Simulation summary

## amorphous Ga-Zn-O with Ga:Zn = 1:1, O atom (bonded to 1 Ga and 3 Zn; to 4 Zn without the defect; 2.68 Å from the defect) at an O vacancy holding one H (charge -1; as H on metal; the missing O was bonded to 1 Ga and 3 Zn; nearest metals Ga at 1.5 Å, Zn at 1.7 Å, Zn at 1.8 Å, Zn at 2.0 Å and Ga at 3.3 Å)
r2SCAN results
remark: such values missed their lab check; a learned potential made the glass; metals trap two of the electrons, and in HSE06 such forms are almost never as stable as charge +1
C_Q (e²qQ/h) of ¹⁷O: 1.69 MHz
electric field gradient asymmetry parameter: 0.08